DFT results

A (20-21)-oriented surface of FeNi3 (space group P63/mmc, #194) was studied in r2SCAN, where its electron work function equals 4.77 eV.
Within r2SCAN, LaCu3O6 (space group P21/c, #14) is found to have an enthalpy of formation of -1.42 eV/atom.